DFT results

Within GLLB-SC, BaCaTi2O6 (barium calcium titanium oxide) (space group P4/mmm, tetragonal) (biaxial ε∥ = +1.5%, (110) plane) is found to have a direction-averaged hole mass mh (harmonic mean) of 1.595 m_0. cubic aluminum fluoride was studied in r²SCAN (remark: doubtful), where its direction-averaged hole mass mh (harmonic mean) equals 2.229 m_0.